r2SCAN+rVV10 predicts that the (12-32) Bi3In3S8 surface [R-3m] has a surface formation energy of 0.35 J m-2.